Calculated properties

According to HSE06, L12 CoPt₃ has a frequency of the lowest Γ-point optical mode (negative values denote imaginary frequencies) of 115.0 cm-1.